Computed values

We ran r2SCAN+rVV10 on the band of the symmetric Zn-O stretch of O bonded to Al and two Zn (mixed with the Zn-O stretch of OH bonded to two Zn; In-O stretch of OH bonded to Al and In; one mode per cell) at the reacting site after the step O-AlCl2* + H2O → O-AlCl(OH)* + HCl (earlier: AlCl3 monomer binds at O-H and loses Cl as HCl) on amorphous InGaZnO4 with 6.9 OH per nm² (1.2 nm² cell) (remark: one small patch, and a learned potential made the glass; the product may have lower forms) and found that its mean length of the stretching bonds is 1.933 Å. When a Zn atom (bonded to 4 O; 2.94 Å from the defect) at an O vacancy holding two H (charge 0; as two H on metals; the missing O was bonded to 3 Ga; nearest metals Ga at 1.7 Å, Ga at 1.9 Å, Ga at 2.0 Å, Ga at 3.2 Å and Zn at 3.2 Å) in gallium zinc oxide (amorphous, 5 Ga per 1 Zn) is calculated with LAK on r2SCAN geometries (remark: such values missed their lab check; a learned potential made the glass; includes a lasting rearrangement of the glass), the quadrupole coupling C_Q of ⁶⁷Zn is -13.4 MHz. When one Xe atom in Si<sub>4</sub>O<sub>5</sub>N<sub>2</sub> in the amorphous state (at one cell's bottleneck, in a ring of 8 Si, 1 N and 7 O atoms, centred 1.84 Å from the nearest atom of the undisturbed glass, closest contact Xe to O 2.61 Å) is calculated with transition-state theory on r2SCAN+rVV10 (remark: not checked against measurements; a learned potential made the glass; uncertain by an order of magnitude or more; a real film may be far more permeable), the log10 of the permeability in mol/(m s Pa) (that cell's, dilute gas, 25 °C) is -99.4, the log10 of the permeability in mol/(m s Pa) (that cell's, dilute gas, 200 °C) is -68.1, the log10 of the permeability in mol/(m s Pa) (that cell's, dilute gas, 400 °C) is -52.3 and the log10 of the permeability in mol/(m s Pa) (that cell's, dilute gas, 900 °C) is -36.2. When one F atom captured by the V monovacancy in VN (vanadium mononitride) (P-6m2, hexagonal) (F coordinated by 2 V and 4 N) is calculated with r2SCAN (remark: rough, from a coarse k-mesh), the relaxation volume is 4.2 Å³. We ran transition-state theory on HSE06-D3(BJ)//r2SCAN+rVV10 on the etch step (*Ge)3Ge(OH) + H2O(g) → (*Ge)2Ge(OH)2 + *GeH (H2O breaking the Ge-Ge back bond) on Ge(111):H (1 H per top Ge) (1.25 nm² surface cell) (remark: r2SCAN+rVV10 missed its lab check on barriers) and found that its log10 of the rate of crossing the barrier in s⁻¹ (from the gas at 1 Torr, per free site, 25 °C) is -28.1, its log10 of the rate of crossing the barrier in s⁻¹ (from the gas at 1 Torr, per free site, 250 °C) is -15.2, its log10 of the rate of crossing the barrier in s⁻¹ (from the gas at 1 Torr, per free site, 600 °C) is -8.1, its log10 of the rate constant of crossing the barrier in s⁻¹ (from the adsorbed state, 25 °C) is -23.5, its log10 of the rate constant of crossing the barrier in s⁻¹ (from the adsorbed state, 250 °C) is -8.3 and its log10 of the rate constant of crossing the barrier in s⁻¹ (from the adsorbed state, 600 °C) is -0.2. When F migration by the interstitial mechanism in Ti2CN (I41/amd) (at rest F takes a site of N and pushes that atom out, in the fastest direction, along [001], under 1 bar of F2, as if the solution stayed dilute and no compound formed) is calculated with r2SCAN + harmonic transition-state theory (remark: not checked against measurements; the lowest interstitial has a host atom off its site, which may take a high barrier to reach; in the undisturbed crystal it would dissolve less, bind to vacancies much more strongly and perhaps move faster; reaching this path from the most stable site may cost more), the log10 of the permeability in atoms/(m s) (100 °C) is -25.5, the log10 of the permeability in atoms/(m s) (400 °C) is -6.2 and the log10 of the permeability in atoms/(m s) (800 °C) is 2.8. We ran RPBE on rescaled r2SCAN geometries on an unsupported 2.99-nm-thick nanosheet with (0001) faces, made of Ru (ruthenium metal) (P6<sub>3</sub>/mmc, hexagonal) (14 atomic planes, ordered array of 7.9 F adatoms per nm² on the upper surface) and found that its density of states at the Fermi level (per atom of the conductor) is 0.995 states/(eV atom). We ran RPBE on a Si₂Ge≡Ge• centre near the SiO<sub>2</sub>/relaxed Si<sub>0.75</sub>Ge<sub>0.25</sub>(001) interface (0.9 Å into the Si0.75Ge0.25 from interface 1, total charge 0, reaction: Ge• + NH3 → Ge-NH2 + H) (remark: one path at one site in one model; the bonds that change differ from those named; the released atom ends up bonded, not free; not checked against measurements) and found that its energy of the final state relative to the neutral dangling bond alone and NH3 in the gas is 1.66 eV. When Si<sub>3</sub>H<sub>8</sub>(ads) → SiH<sub>3</sub>SiH<sub>2</sub>(ads) + SiH<sub>3</sub>(ads) on Si-terminated MoSi<sub>2</sub>(112) (tetragonal phase) precovered with 8.1×10¹⁴ Cl atoms/cm² (surface cell area 1.24 nm²) is calculated with rev-vdW-DF2 (remark: not checked against measurements; the surface itself rearranges; the layer rearranges into a higher form than its reference, and a lower one may exist; the layer has a lower arrangement that the search missed; may include a further rebuilding of the surface), the reaction energy (each species adsorbed separately) is 0.81 eV. When a complex of a strontium dopant on a hafnium site and a vacancy on the oxygen sublattice in m-hafnium dioxide (charge -2, on the O site with 3 Hf at 2.04 to 2.14 Å, atom: O with 2 Hf at 1.95 to 2.04 Å and 1 Sr at 2.28 Å, 2.3 Å from the defect) is calculated with HSE06 ΔSCF on r2SCAN geometries (remark: such values missed their lab check), the core-level O 1s binding-energy shift (relative to the same site in the perfect crystal) is -1.12 eV and the core-level O 1s binding-energy shift (relative to the mean over O's sites in the perfect crystal) is -1.38 eV. We ran r2SCAN+rVV10 on the TiN/o-ZrO<sub>2</sub>/TiN stack in short circuit ((001)-oriented Pca2_1 film, Ti-terminated (111) electrodes) (8 cation planes thick, rock-salt TiN strained to fit the film, abrupt single-domain model, polarization counted from cubic fluorite, with 1/2 O added for each outermost cation at its top interface, at the top electrode) (remark: this method missed its lab check; a band edge is near the Fermi level in r2SCAN+rVV10, so carriers may spill into the film; includes any change in the interface's bonding) and found that its effective screening length is 0.018 Å. When gaseous RuEt(CO)2 (name: dicarbonyl(ethyl)ruthenium) is calculated with binary-encounter-Bethe (BEB) theory on G0W0 levels//ωB97X-D3(BJ) (remark: not checked against measurements), the total electron-impact ionization cross section at 10 eV is 0.601 Å², the total electron-impact ionization cross section at 12 eV is 1.71 Å², the total electron-impact ionization cross section at 15 eV is 3.39 Å², the total electron-impact ionization cross section at 20 eV is 7.21 Å², the total electron-impact ionization cross section at 30 eV is 12.9 Å² and the total electron-impact ionization cross section at 50 eV is 17.6 Å². When V_GaH_3 near the interface of amorphous Al<sub>2</sub>O<sub>3</sub> on amorphous InGaZnO<sub>4</sub> (2.2 Å into the a-InGaZnO<sub>4</sub> from interface 1) is calculated with HSE06 (remark: one site in one model; the passivant doesn't stay bonded at the defect; the defect moves or rebonds away from this site; includes a wider rearrangement of the stack; its depth differs with its charge; this method missed its lab check), the transition level above valence band of amorphous InGaZnO4 (+2/0) is 1.48 eV. We ran r2SCAN+rVV10//rev-vdW-DF2 on the reaction IrF* → Ir* + F* on Si-terminated IrSi(011) (axes b < a < c) precovered with 5.1 F per nm² (surface cell area 1.57 nm²) (remark: the same calculation in rev-vdW-DF2 missed its lab check on clean surfaces' barriers; the surface itself rearranges) and found that its activation barrier from the adsorbed reactant is 0.51 eV. When gaseous B(SiH3)3 (name: tris(silyl)borane) is calculated with binary-encounter-Bethe (BEB) theory on G0W0 levels//ωB97X-D3(BJ) (remark: not checked against measurements), the electron-impact ionization rate coefficient (Maxwellian electrons, kT = 2 eV) is 4.3e-16 m³/s, the electron-impact ionization rate coefficient (Maxwellian electrons, kT = 3 eV) is 3.8e-15 m³/s, the electron-impact ionization rate coefficient (Maxwellian electrons, kT = 5 eV) is 2.6e-14 m³/s and the electron-impact ionization rate coefficient (Maxwellian electrons, kT = 10 eV) is 1.3e-13 m³/s. When hexafluorobutadiene adsorbed on fluorinated bixbyite Y2O3(111), with 3.1 bridging F per nm² (coverage 0.52 per nm², intact) is calculated with HSE06-D3//r2SCAN+rVV10 (remark: not checked against measurements; at best metastable, as a reacted form is lower in r2SCAN+rVV10), the adsorption energy (negative if bound) is -2.11 eV. We ran DD-r2SCAN on C on O's site next to interstitial Cu in α-quartz SiO2 (P3221) (net spin 1 μB at charge +2 and 2 μB at charge +1) (remark: may be a broken-symmetry spin state; the spin is unsure; such values missed their lab check) and found that its vertical emission energy if radiative (electron capture at charge +2) is 6.37 eV, its vertical photoionization energy (electron release from charge +1) is 9.10 eV, its vertical emission energy if radiative (hole capture at charge +1) is 1.48 eV and its vertical photoionization energy (hole release from charge +2) is 4.21 eV. When HF-mediated scission, with H<sub>3</sub>O⁺ present, of the Ge-Ge σ bond in Ge(OH)<sub>3</sub>-GeH<sub>3</sub> in water (cluster model of germanium) (explicit solvation by 3 extra waters, 1 molar etchant in preassociated form, associative channel) is calculated with ωB97M-V/SMD//B3LYP-D4 (remark: this method missed its lab check), the Gibbs energy of the reactant complex relative to the separated reactants (25 °C) is 16.1 kJ/mol, the Gibbs energy of the first transition state relative to the separated reactants (Ge-F forms and 2 H transfers, 25 °C) is 35.1 kJ/mol, the Gibbs energy of the first intermediate relative to the separated reactants (adduct, 25 °C) is 9.6 kJ/mol, the Gibbs energy of the second transition state relative to the separated reactants (Ge-Ge breaks and 2 H transfers, 25 °C) is 175.8 kJ/mol, the Gibbs energy of the second intermediate relative to the separated reactants (with the bond broken and a new group on the center, 25 °C) is 175.3 kJ/mol and the Gibbs energy of the product complex relative to the separated reactants (25 °C) is 14.0 kJ/mol. When an O atom (bonded to 2 Ga and 1 Zn; to 2 Ga and 2 Zn without the defect; 3.25 Å from the defect) at an O vacancy (charge 0; the missing O was bonded to 4 Zn; nearest metals Zn at 1.8 Å, Zn at 1.8 Å, Zn at 1.9 Å, Zn at 3.0 Å and Ga at 3.3 Å) in gallium zinc oxide (amorphous, 1 Ga per 1 Zn) is calculated with r2SCAN (remark: such values missed their lab check; a learned potential made the glass), the quadrupole coupling C_Q of ¹⁷O is 3.28 MHz and the field-gradient asymmetry η is 0.37. We ran harmonic transition-state theory on rev-vdW-DF2 on SiCl<sub>2</sub>I* → SiCl<sub>2</sub>* + I* on Co/Si-terminated CoSi<sub>2</sub>(110) (remark: this method missed its lab check on barriers) and found that its log10 of the forward rate constant in s⁻¹ (200 °C) is 12.1, its log10 of the forward rate constant in s⁻¹ (300 °C) is 12.2, its log10 of the forward rate constant in s⁻¹ (400 °C) is 12.2 and its log10 of the backward rate constant in s⁻¹ (300 °C, per site at unit coverages) is 11.6. When the reaction NiCp(NO)* → Ni(cyclo[CCHCHCHCH])(NO)* + H* on Ni-terminated δ-Ni2Si(100) (axes b < a < c) precovered with 3.8 Cl per nm² (1.05 nm² cell) is calculated with RPBE//rev-vdW-DF2 (remark: the layer rearranges into a higher form than its reference, and a lower one may exist; no saddle was found on the path), the energy of the proposed path's top relative to the gas-phase reactant is 1.11 eV and the energy of the proposed path's top less that on the clean surface, both relative to the gas is 1.23 eV. When the reaction Al(CH3)2Cl2* → Al(CH3)Cl2* + CH3* on Al/Cu-terminated η2-CuAl(001) (axes b < c < a) is calculated with rev-vdW-DF2 (remark: this method missed its lab check), the activation barrier from the adsorbed reactant is 0.39 eV. When Rh on Si's site in β-Si3N4 (P63/m) (charge 0, spin 1/2, about Cs symmetry, nucleus: Si with 4 N at 1.71 to 1.72 Å, 3.11 Å from the atom with the most spin) is calculated with r2SCAN on HSE06 geometries, the net spin on the atom (in its Voronoi cell) is 0.006 electrons. When an unsupported 2.94-nm-thick nanosheet with (0001) faces, made of Ta<sub>2</sub>N (tantalum heminitride) (P-3m1, trigonal) (slab of 18 atomic planes cleaved to leave Ta 1.26 Å above the underlying N plane on each face, conduction along [1-100] at 300 K) is calculated with PBEsol on rescaled r2SCAN geometries (remark: not checked against measurements), the ballistic conductance per width (Fermi level shifted by -0.2 eV) is 23.5 G₀/nm, the ballistic conductance per width (Fermi level shifted by -0.1 eV) is 21.0 G₀/nm, the ballistic conductance per width (Fermi level shifted by +0.1 eV) is 21.6 G₀/nm and the ballistic conductance per width (Fermi level shifted by +0.2 eV) is 22.1 G₀/nm.